At the r²SCAN+rVV10 level, a surface Ti atom (bonded to 3 N, and to 2 F of the adsorbate; 1.0 Å above the adsorbate-free surface's top heavy atom) beside reacted F2 (split into 2 × F (on Ti)) on (111) surface of TiN with a full NH overlayer where the next nitrogen layer would lie (areal coverage of 1.08 per square nanometer) (remark: an idealized termination; other products may be lower) shows a shortest bond length Ti-N of 1.91 Å, a longest bond length Ti-N of 2.09 Å, a shortest bond length Ti-F (to the adsorbate) of 1.83 Å and a longest bond length Ti-F (to the adsorbate) of 1.85 Å.